Compound; Case; Functional; Remark; ΔE_diss(0 K) [eV]
NH2 neutral loss (NiBr(NH2)⁻ → NiBr⁻, gas phase); -; ωB97M-V//ωB97X-D3(BJ); "not checked against measurements; a ground state's spin is unsure"; 3.69
gas-phase dissociation AlMe2(hfac)⁺ → AlMe2⁺ + hfac; hfac: hexafluoroacetylacetonato; ωB97M-V//ωB97X-D3(BJ); not checked against measurements; 3.24
gas-phase I-loss channel [BHI]⁺ → [BH]⁺ + I; -; ωB97M-V//ωB97X-D3(BJ); not checked against measurements; 5.19
the gas-phase dissociation SiMeBr⁻ → SiMe⁻ + Br; -; ωB97M-V//ωB97X-D3(BJ); not checked against measurements; 4.04